Ba₄Ge₃O₁₀ in I4/mmm (uniaxial [110] strain of +1.5%) was studied in optPBE-vdW, where its strain energy per atom equals 1.941 meV/atom and its uniaxial stress σ (positive in tension) equals 3.227 GPa.